ordered Mg0.25Hg0.75S (space group P-43m) / HSE / lattice constant a 5.855 Å / density 6.240 g/cm³ / mean distance to the nearest neighbour 2.499 Å